Computed values

As measured, LiInSe2 (orthorhombic, Pna21) has a density of 4.47 g/cm³. At the DFT (PBEsol) level, LiInSe2 (space group I41/amd, tetragonal) shows a cell length a of 5.571 angstrom, a c-axis length of 11.06 angstrom, a calculated density of 5.410 g/cm3, a mean NN distance of 2.687 angstrom and an average bond length from In to its 6 closest atoms of 2.743 angstrom.
At the HISS level, the (001) surface of Ca3VN3 (space group Cmcm) (7.5 Å film) (remark: doubtful: it includes the strain energy of another functional's geometry) shows a surface formation energy of 1.00 J/m².
According to OFR2, Co3AlSi5 (space group C2/c, monoclinic) (remark: doubtful: it includes the strain energy of another functional's geometry) has an E_f of -0.46 eV atom⁻¹.
At the r²SCAN+D3(BJ) level, Ca3Pd2 (space group R-3, rhombohedral) shows a mean density of states in a window of roughly ±0.4 eV centred on E_F of 0.405 states/eV per atom.
At the DFT (PBEsol) level, Ge3Si2C (space group P3m1, trigonal) shows a mean density of states in a window of roughly ±0.2 eV centred on E_F of 0.140 states/eV per atom.
According to TM, Ta3Ru4Al (space group R-3m, rhombohedral) (remark: doubtful: it includes the strain energy of another functional's geometry) has an E_f of -0.50 eV atom⁻¹.
According to r2SCAN meta-GGA, LaYNiCu (space group Amm2, orthorhombic) has a cell length a of 4.383 angstrom, a b-axis length of 3.810 angstrom, a c-axis length of 10.70 angstrom, a calculated density of 6.508 g/cm3, a mean NN distance of 2.771 angstrom and a shortest interatomic distance d_min of 2.640 angstrom.
At the DFT (PBEsol) level, the CaMgIn(100) surface (space group P4/nmm, tetragonal) (13.3 Å film) shows a surface formation energy of 0.80 J/m².
At the MACE-MPA-0 (machine-learned potential) level, La4Zn4Si3Ge (space group C2, monoclinic) shows an E_f of -0.65 eV atom⁻¹.
At the r2SCAN meta-GGA level, the Mg4Pd5Au(101) surface (space group P4/mmm, tetragonal) (12.6 Å film) shows a work function Φ of 3.82 eV.
According to HISS, the MgCdZnSe3(11-20) surface (space group P3m1, trigonal) (8.3 Å film) has a calculated smallest direct gap of 3.220 eV.
According to PBEsol+DMFT, Cu2TaNb3Sb6 (space group Fmm2) has a calculated electronic band gap of 0.00 eV.
At the DFT (PBEsol) level, the La3Bi2Te(001) surface (space group Immm, orthorhombic) (13.8 Å film) shows a surface formation energy of 1.04 J/m².
At the DFT (PBEsol) level, VCrMnSi (space group F-43m, cubic) shows a magnetization M of 0.45 Bohr magnetons per atom.
At the r2SCAN meta-GGA level, the neutral point defect V(O) (next to 1 Al and 1 Fe) in Sr2FeAlO6 (space group P4/mmm, tetragonal) (40-atom cell, from the pure elements) (remark: doubtful: it includes the strain energy of another functional's geometry) shows a defect formation enthalpy ΔH_f of 0.75 eV.
According to DFT (PBEsol), the Mn2Fe5Co(11-20) surface (space group P-6m2, hexagonal) (6.1 Å film) (remark: doubtful) has a mean density of states in a window of roughly ±0.2 eV centred on E_F of 1.259 states/eV per atom, a degree of spin polarisation around E_F of 5.37 % and a maximum local spin moment of 2.814 Bohr magnetons.